{"formula": "a shorted capacitor of wurtzite AlN (0001) between VN(110) electrodes", "case": "8 cation planes thick, rock-salt VN strained to fit the film, abrupt single-domain model, at the interface that the polarization points toward", "xc": "r²SCAN+rVV10", "remark": "not checked against measurements; the electrode is strained by up to 7.3%; an electrode reconstructed", "areal density of contacts from the film's Al to the electrode's N [per nm²]": 7.2, "shortest length of contacts from the film's Al to the electrode's N [Å]": 1.93, "mean length of contacts from the film's Al to the electrode's N [Å]": 2.00, "areal density of contacts from the film's Al to the electrode's V [per nm²]": 14.4, "shortest length of contacts from the film's Al to the electrode's V [Å]": 2.60, "mean length of contacts from the film's Al to the electrode's V [Å]": 2.80}